r²SCAN+rVV10 and r²SCAN gives Li(NH3)B3H8 [Cc] an electron Frohlich coupling of 3.33, an electron polaron binding of 122 meV, an electron polaron mass of 2.1 m_e and a mean longitudinal polar phonon of 35 meV. r2SCAN meta-GGA gives BaIn2F8 [C2/m, monoclinic] an electron Frohlich coupling of 3.31, an electron polaron binding of 163 meV, an electron polaron mass of 0.99 m_e and a mean longitudinal polar phonon of 47 meV.